Calculated properties

- Rb3Mg2Br7(001) surface in I4/mmm: r2SCAN+rVV10 ionization energy 5.94 eV
- CsB3O5(100) surface in P2_12_12_1: DFT (r2SCAN) ionization energy 5.58 eV
- KGe2N3(110) surface in Cmc2_1: r2SCAN+rVV10 ionization energy 3.94 eV
- BaZn2O3(011) surface in Immm: r2SCAN+rVV10 ionization energy 3.31 eV
- SrCd2Sb2(10-11) surface in P-3m1: r2SCAN+rVV10 ionization energy 4.00 eV
- MnAs2O6 in P-31m, (10-12) surface: r2SCAN+U ionization energy 6.33 eV
- ZnInAsTe(11-20) surface in R3m: r2SCAN+rVV10 ionization energy 5.26 eV
- ZnAlPS(010) surface in Pca2_1: DFT (r2SCAN) ionization energy 5.83 eV
- ilmenite (FeTiO3), (0001) face: DFT (r2SCAN) ionization energy 4.14 eV
- LuCuO3 in Pnma, (100) surface: DFT (r2SCAN) ionization energy 6.23 eV
- alpha-K2CO3(0001) surface: DFT (r2SCAN) ionization energy 3.18 eV
- ZnZrN2(001) surface in I4_1/amd: DFT (r2SCAN) ionization energy 3.49 eV
- YAlO3(121) surface in Pnma: DFT-PBEsol ionization energy 6.44 eV
- CdGaSbS(11-20) surface in R3m: DFT (r2SCAN) ionization energy 5.10 eV
- tephroite (Mn2SiO4), (100) face: DFT (r2SCAN) ionization energy 4.16 eV
- La2(CN2)3(21-1) surface in C2/c: DFT (r2SCAN) ionization energy 6.06 eV
- Ca4ZrN4(01-1) surface in P-1: DFT (r2SCAN) ionization energy 2.47 eV
- AgHg2BSe4(001) surface in I-42m: r2SCAN+rVV10 ionization energy 5.07 eV
- stannite Cu2CdSnSe4 in I-42m, (001) surface: RPBE ionization energy 4.87 eV
- β-PrZnPO in R-3m, (0001) surface: DFT (r2SCAN) (remark: 4f levels left out) ionization energy 4.77 eV
- LaFeTeO6(2-1-12) surface in P312: DFT (r2SCAN) ionization energy 5.75 eV
- C2N2Se(001) surface in Cmce: r2SCAN+rVV10 ionization energy 6.95 eV
- sarcopside-type Ni3(PO4)2(100) surface: r2SCAN+U+rVV10 ionization energy 8.11 eV
- Ba2YAg5S6(31-1) surface in C2/m: r2SCAN+rVV10 ionization energy 4.77 eV
- Cd2Si2Sb3P(101) surface in C2: DFT (r2SCAN) ionization energy 4.98 eV
- YCoO3(121) surface in Pnma, no spin: DFT (r2SCAN) ionization energy 5.59 eV
- α-quartz SiO2(01-11) surface in P3_221: DFT (r2SCAN) ionization energy 8.31 eV [experiment: SiO2 (amorphous): ionisation energy 9.4 eV]
- BaCuSb in P63/mmc, (10-10) surface: DFT (r2SCAN) ionization energy 3.41 eV
- Hg2ZnS3(100) surface in Cmc2_1: DFT (r2SCAN) ionization energy 5.96 eV
- ZnPdF6(01-12) surface in R-3: DFT (r2SCAN) ionization energy 9.49 eV
- BiF3 in P-3c1, (0001) surface: DFT (r2SCAN) ionization energy 8.61 eV
- olivine-type CaYGaO4 in Pnma, (121) surface: DFT (r2SCAN) ionization energy 5.89 eV